Simulation summary

* dehydrated a-SiO₂ surface carrying free OH groups (1.4 per nm²) alongside strained, exposed Si atoms, surface O atom (bonded to H and Si; donating an H bond to O; 0.8 Å below the adsorbate-free surface's top heavy atom) beside reacted HCOOH (split into CHO2 (on Si) and H (on O)), adsorption density 0.69 nm⁻²: PBEsol ΔSCF on r2SCAN+rVV10 geometries (remark: its lab check passed, but had no case like this; one small patch, and a learned potential made the glass; the surface is metastable, as it has a lower form; other products may be lower) core-level O 1s binding energy (from the vacuum level of the adsorbate-free surface, calibrated to one measured line) 538.04 eV, core-level O 1s binding-energy shift (relative to the substrate's own line) -0.14 eV
* am-InGaZnO₄, O atom (bonded to 1 In, 1 Ga and 2 Zn; 3.22 Å from the defect) at an O vacancy (charge +2; the missing O was bonded to 1 In, 1 Ga and 1 Zn; nearest metals In at 2.1 Å, Zn at 2.2 Å, Ga at 2.4 Å, Zn at 2.9 Å and Zn at 3.0 Å): r2SCAN meta-GGA (remark: not checked against measurements; a learned potential made the glass; without the cell's charged background, about 0.2 eV higher per unit of positive charge; with the core hole its sign may differ) initial-state O 1s binding-energy shift (relative to its element's mean in the defect-free film) -0.13 eV, initial-state O 1s binding-energy shift (relative to the same atom without the defect) 0.08 eV
* a-In–Ga–Zn–O with cation ratio In:Ga:Zn = 5:1:6, O atom (bonded to 3 In and 1 Zn; 3.77 Å from the defect) at interstitial H (charge -1; as H on metal; nearest metals Zn at 1.7 Å, Zn at 1.8 Å, Zn at 2.7 Å, Zn at 3.1 Å and Zn at 3.2 Å): LAK on r2SCAN geometries (remark: such values missed their lab check; a learned potential made the glass; usually not the lowest form at this charge; the sign means little, as η is near 1) quadrupole coupling C_Q of ¹⁷O 1.57 MHz
* gas-phase dissociative ionization e⁻ + RuCpCl(CO) → RuCp(CO)⁺ + Cl + 2 e⁻: PBE0-D3(BJ)//ωB97X-D3(BJ) (remark: not checked against measurements) thermochemical threshold energy at 0 K 10.53 eV
* single gas-phase pair of neutral Sr and Pb atoms, lowest-energy state found, with respect to the isolated atoms: scalar-relativistic LDA (remark: not checked against measurements) interaction energy (0.8 Å apart) 713.8 eV, interaction energy (0.9 Å apart) 441.3 eV, interaction energy (1 Å apart) 280.7 eV
* rhombohedral BaTiO₃, F interstitial: HSE06 hybrid DFT distance from the F atom to its nearest neighbour, Ti (charge +1) 2.08 Å, distance from the F atom to its nearest neighbour, Ti (charge -1) 2.13 Å
* Pca2₁ HfO₂ with Lu on 3.12% and Nb on 3.12% of the cation sites, zero stress, single Hf₃₀LuNbO₆₄ SQS, homogeneous polarization switching via the tetragonal phase: r2SCAN+rVV10 (remark: this method missed its lab check; real films switch at far lower fields) intrinsic coercive field from the path's steepest slope (forward) 18.5 MV/cm, intrinsic coercive field from the path's steepest slope (backward) 18.1 MV/cm
* wurtzite GaN (P6₃mc, #186), defect pair of Al at the Ga position and the N self-interstitial, charge -1, atom: N with 1 N at 1.49 Å, 2 Ga at 1.80 to 2.12 Å and 1 Al at 1.85 Å, part of the defect: HSE06 ΔSCF on r2SCAN geometries (remark: such values missed their lab check) core-level N 1s binding-energy shift (relative to the perfect crystal) -1.15 eV
* fluorinated bixbyite In2O3(111), with 3.4 F per nm², reaction In* + 3 F* + 2 pyridine(g) → In vacancy + InF3(py)2(g) (py = pyridine) at a top In atom (originally bonded to 3 O and 3 F), 1.78 nm² cell: ωB97M-V//r2SCAN+rVV10 (remark: not checked against measurements) overall reaction energy per atom removed 3.89 eV
* PF₃ overlayer on Co(0001), lateral cell area: 0.85 nm²: optB88-vdW//rev-vdW-DF2 (remark: not checked against measurements; at best metastable in rev-vdW-DF2; a forced packing, past saturation) mean adsorption energy per adsorbate (negative if bound) (7.1 per nm²) -0.45 eV
* the gas-phase reaction Al(CH3CH2CH2CH2)(CH3)2 → Al(C2H5)(CH3)2 + C2H4: ωB97M(2)//PBE0-D3(BJ) (remark: not checked against measurements) reaction enthalpy at 298 K 106.1 kJ/mol
* TiN(111), with a full layer of O in the places of the next N, and H on one O in three, Al atom (bonded to 2 C and Cl, and to O of the surface) of intact adsorbed AlMe2Cl, coverage 1.08 per nm²: RPBE ΔSCF on r2SCAN+rVV10 geometries (remark: not checked against measurements; an idealized termination) core-level Al 2p3/2 binding-energy shift (relative to Al bonded to 2 C and Cl in gaseous AlMe2Cl, after adding the adsorbate-free surface's work function) -3.44 eV
* imidazole adsorbed on β-Si3N4(0001) with 6.0 F and 6.0 NH per nm², coverage 0.67 per nm², intact: r2SCAN+rVV10 (remark: not checked against measurements) adsorption energy (negative if bound) -0.59 eV
* amorphous In-Ga-Zn oxide (In:Ga:Zn = 3:1:2), O atom (neighbours Ga at 1.90 Å (which has 5 O), Zn at 1.91 Å (5 O), In at 2.08 Å (5 O); 2.57 Å from the defect) at an O vacancy (charge +2; the missing O was bonded to 3 In and 1 Zn; nearest metals In at 2.4 Å, In at 2.5 Å, In at 2.6 Å, Zn at 2.8 Å and In at 3.5 Å): r2SCAN meta-GGA (remark: not checked against measurements; a learned potential made the glass; without the cell's charged background, about 0.2 eV higher per unit of positive charge; with the core hole its sign may differ) initial-state O 1s binding-energy shift (relative to its element's mean in the defect-free film) 0.02 eV, initial-state O 1s binding-energy shift (relative to the same atom without the defect) 0.42 eV
* SiF₂I on the Ni/Si-terminated NiSi(010) surface (b < a < c setting): optB88-vdW//rev-vdW-DF2 (remark: the same calculation in rev-vdW-DF2 missed its lab check) formation energy (against HF(g), SiH4(g), HI(g) and H2(g)) -4.41 eV
* Si(100)-(2×1), with one H on each dimer atom, reaction BCl3 → BCl2* + Cl* (opening one of the surface's Si-Si bonds), 1.18 nm² cell, gas at 10 Pa: transition-state theory on r2SCAN+rVV10 (remark: this method missed its lab check on sticking probabilities; with estimated vibrations) log10 of the prefactor of the reaction from the adsorbed state in s⁻¹ (250 °C) 11.6, log10 of the rate constant of the reaction from the adsorbed state in s⁻¹ (250 °C) -6.9
* gas-phase dissociative ionization e⁻ + InMe3(C2H4) → InMe2(C2H4) + CH3⁺ + 2 e⁻: CCSD(T)//ωB97X-D3(BJ) (remark: not checked against measurements) thermochemical threshold energy at 0 K 12.54 eV
* a-In–Ga–Zn–O with cation ratio In:Ga:Zn = 2:1:3, Zn atom (neighbours O at 1.89, 1.95 and 1.99 Å; nearest metal In at 2.80 Å; 1.53 Å from the defect) at an O vacancy (charge +1; the missing O was bonded to 1 In and 2 Zn; nearest metals Zn at 1.5 Å, In at 2.0 Å, Zn at 2.6 Å, Zn at 3.3 Å and Zn at 3.4 Å): HSE06 on r2SCAN geometries (remark: a learned potential made the glass; it may ionize in a larger cell; this form is never the stable one in HSE06) net s spin on the atom (in its PAW sphere) 0.017 electrons, net p spin on the atom (in its PAW sphere) 0.024 electrons, net d spin on the atom (in its PAW sphere) 0.016 electrons
* monoclinic HfO₂ (P2₁/c, #14), Hf monovacancy, total magnetic moment 1 μB for q = -1 and 0 μB for q = -2, metastable configuration at q = -2: DD-r2SCAN (remark: one charge is never the lowest (negative U); one vibration describes it poorly; the host also self-traps holes; from an extrapolated curve; such barriers missed their lab check, and real ones can be far lower) classical capture barrier from the configuration-coordinate curves (hole capture at charge -2) 0.29 eV
* CCHCHCHCHCC* dissociation to CCCHCHCHCC* + H* at the (110) surface of molybdenum: rev-vdW-DF2 (remark: this method missed its lab check) activation barrier from the adsorbed reactant 0.94 eV
* the gas-phase dissociative ionization e⁻ + ReOF3 → ReOF2 + F⁺ + 2 e⁻: ωB97M-V//ωB97X-D3(BJ) (remark: not checked against measurements) thermochemical threshold energy at 0 K 21.46 eV
* reaction Ir(acac)(CO)* → Ir(acac)* + CO* on Ir(211), acac: acetylacetonate: harmonic transition-state theory on rev-vdW-DF2 (remark: this method missed its lab check on barriers) log10 of the forward rate constant in s⁻¹ (200 °C) 11.4, log10 of the forward rate constant in s⁻¹ (300 °C) 11.7, log10 of the forward rate constant in s⁻¹ (400 °C) 11.8, log10 of the backward rate constant in s⁻¹ (300 °C, per site at unit coverages) 8.5
* Al-terminated Al₃Ta(110) surface with one Al atom at 1.1 Å depth replaced by Mg: BEEF-vdW on rescaled rev-vdW-DF2 geometries (remark: the same calculation in rev-vdW-DF2 missed its lab check on pure metals) substitution energy (Mg taken from solid Mg, Al returned to solid Al) 0.90 eV, segregation energy (from the like site 4.0 Å deep, negative if this site is favored) -0.06 eV
* gas-phase ion-pair formation e⁻ + Ge(OH)(OtBu) → Ge(OtBu)⁺ + OH⁻ + e⁻: ωB97M-V//ωB97X-D3(BJ) (remark: not checked against measurements) thermochemical threshold energy at 0 K 8.91 eV